HI adsorbed on fluorinated monoclinic HfO2(-111), with 18.3 F per nm², coverage 0.76 per nm², intact
functional: HSE06-D3//r2SCAN+rVV10
remark: not checked against measurements; the surface is metastable, as it has a lower form; a bond of the surface opens
E_slab+ads − E_slab − E_ads,free: -0.50 eV

1,2,4-triazole adsorbed on amorphous SiO2 with 4.1 Si-CH3 per nm², molecular adsorbate, areal density 0.69 nm⁻²
functional: ωB97M-V//r2SCAN+rVV10
remark: not checked against measurements; one small patch, and a learned potential made the glass
E_slab+ads − E_slab − E_ads,free: -0.84 eV

Mo(110) with adsorbed cyclo-C(CCH)CHCHCHCHCH
functional: r2SCAN+rVV10//rev-vdW-DF2
remark: the same calculation in rev-vdW-DF2 missed its lab check
chemisorption or physisorption energy (negative if bound): -6.12 eV
formation energy ΔE_f with respect to gaseous CH4 and H2: 6.20 eV

octafluorocyclobutane adsorbed on bare α-Al2O3(0001), molecular adsorbate, areal density 0.73 nm⁻²
functional: rev-vdW-DF2//r2SCAN+rVV10
remark: not checked against measurements
E_slab+ads − E_slab − E_ads,free: -0.47 eV

GaMe3 adsorbed on GaN(0001), with NH2 on three in four of the top Ga atoms and NH3 on the rest, molecular adsorbate, areal density 0.95 nm⁻²
functional: rev-vdW-DF2//r2SCAN+rVV10
remark: not checked against measurements; the slab has an unscreened polarization field
E_slab+ads − E_slab − E_ads,free: -0.60 eV

HCOOH adsorbed on Ru(0001)
functional: r2SCAN+rVV10//rev-vdW-DF2
remark: the same calculation in rev-vdW-DF2 missed its lab check
chemisorption or physisorption energy (negative if bound): -1.02 eV
formation energy (gas-phase references: H2O, CH4, H2): 1.23 eV

hexafluorobutadiene adsorbed on Si(100)-(2×1), with one OH and one H on each dimer, and every OH on the same side of the row, coverage 0.85 per nm², intact
functional: r2SCAN+rVV10
remark: not checked against measurements; at best metastable, as a reacted form is lower in r2SCAN+rVV10
E_slab+ads − E_slab − E_ads,free: -0.41 eV

BuNH2 adsorbed on β-Si3N4(0001) with 6.0 NH2 and 6.0 NH per nm², molecular adsorbate, areal density 0.67 nm⁻²
functional: RPBE-D3//r2SCAN+rVV10
remark: not checked against measurements
E_slab+ads − E_slab − E_ads,free: -0.53 eV